Calculated properties

Crystal; System; Theory; Remark; E_ads per F atom vs. gas-phase HF − ½ H2, negative when exothermic [eV]
layer of atomic F on the Al-terminated γ-TiAl(110) surface; indices of the four-atom cell, 10.2 F atoms/nm²; r2SCAN+rVV10 on rescaled rev-vdW-DF2 geometries; "the same calculation in rev-vdW-DF2 missed its lab check on pure metals; the slab may have a lower magnetic state"; -1.87